Simulation summary

MEAM (force field) gives CaMg (space group R-3m) (C2/m order) a volume of 32 Å3/atom.
PBE gives Ca2ScTaO6 (space group I4/m) a volume of 13 Å3/atom.
GFN1-xTB (tight binding) predicts that Ge5Si7 (space group P3m1) has a volume of 23 Å3/atom.
GFN1-xTB (tight binding) gives ordered Zr0.2Ti0.8N (space group R-3m) (-0.8% biaxial strain in the (0001) plane) a volume of 9 Å3/atom.